First-principles data

crystal; system; theory; remark; energy relative to AbCaB CaBcA stacking [meV per unit cell]
a parallel bilayer of Sb2Te3 in AbCaB BcAbC stacking; sites lettered from the bottom, anions in capitals; HSE06-D3(BJ) on r²SCAN+rVV10 geometries; "not checked against measurements; sensitive to the layer spacing, which this method didn't relax"; 252.90